{"compound": "Y2Ir4GaGe3", "space_group": "P-4m2", "system": "neutral antisite gallium on the yttrium sublattice, 30 atoms per supercell", "method": "HSE06 hybrid DFT", "DOS near EF (about ±0.4 eV) [states/eV per atom]": 0.340}
{"compound": "VWN2", "space_group": "P3m1", "system": "vanadium-site nickel (site 3 of 3), on 1 of 12 sublattice sites", "method": "r2SCAN+rVV10", "DOS near EF (about ±0.4 eV) [states/eV per atom]": 0.452}
{"compound": "YMn2Al2C", "space_group": "P4/mmm", "method": "r2SCAN meta-GGA", "DOS near EF (about ±0.4 eV) [states/eV per atom]": 0.421, "spin polarization near EF [%]": -13.63, "maximum local spin moment [μB]": 1.507}
{"compound": "LaNb2Al4", "space_group": "I4/mmm", "system": "neutral lanthanum vacancy, 28 atoms per supercell", "method": "r2SCAN meta-GGA", "DOS near EF (about ±0.4 eV) [states/eV per atom]": 0.657}
{"compound": "CaGa2Sn", "space_group": "Pnma", "method": "HSE06 hybrid DFT", "DOS near EF (about ±0.4 eV) [states/eV per atom]": 0.212}
{"compound": "Hf3Ge2", "space_group": "P4/mbm", "method": "rev-vdW-DF2", "DOS near EF (about ±0.4 eV) [states/eV per atom]": 0.641}
{"compound": "Fe5GaAl2", "space_group": "I4/mmm", "method": "r2SCAN meta-GGA", "remark": "doubtful: it relaxed to a cell whose proportions differ from the given one's by over 8%", "DOS near EF (about ±0.4 eV) [states/eV per atom]": 0.662, "spin polarization near EF [%]": -43.51, "maximum local spin moment [μB]": 2.713}
{"compound": "UPd2Si2", "space_group": "Fmmm", "system": "palladium-site platinum, on 1 of 12 sublattice sites", "method": "BEEF-vdW", "DOS near EF (about ±0.4 eV) [states/eV per atom]": 1.330, "total spin magnetic moment of the cell [μB]": 0.000, "maximum local spin moment [μB]": 2.153}
{"compound": "BaZn2Si2", "space_group": "I4/mmm", "system": "neutral antisite silicon on the zinc sublattice, 25 atoms per supercell", "method": "DFT (PBEsol)", "DOS near EF (about ±0.4 eV) [states/eV per atom]": 0.259}
{"compound": "Zr2Ru12Si7", "space_group": "P-6", "system": "zirconium-site hafnium (18-fold site), on 1 of 4 sublattice sites", "method": "r2SCAN+SOC", "DOS near EF (about ±0.4 eV) [states/eV per atom]": 0.763}
{"compound": "VPd2NiGe2", "space_group": "P21/m", "method": "DFT (PBEsol)", "DOS near EF (about ±0.4 eV) [states/eV per atom]": 0.614}
{"compound": "TaS2", "system": "N substituting for S in a sheet, 7.14% N", "method": "MS-B86bl", "remark": "doubtful: the average over energy may be far from the value at the Fermi level itself, and can even change the other way", "DOS near EF (about ±0.4 eV) [states/eV per atom]": 0.271}
{"compound": "Hf2W4Mo2Si15As", "space_group": "Amm2", "method": "DFT (PBEsol)", "DOS near EF (about ±0.4 eV) [states/eV per atom]": 0.278}
{"compound": "AgF3", "space_group": "Im-3", "system": "Cl substituting for F, 1 in 24", "method": "HISS", "DOS near EF (about ±0.4 eV) [states/eV per atom]": 0.186}
{"compound": "Cs2Mo3As3", "space_group": "P-6m2", "system": "arsenic-site germanium (site 2 of 2), on 1 of 12 sublattice sites", "method": "HSE06 hybrid DFT", "DOS near EF (about ±0.4 eV) [states/eV per atom]": 0.305}
{"compound": "La2Zn3GaGe4", "space_group": "P-4m2", "system": "neutral La vacancy, 30-atom cell", "method": "HSE06 hybrid DFT", "DOS near EF (about ±0.4 eV) [states/eV per atom]": 0.230}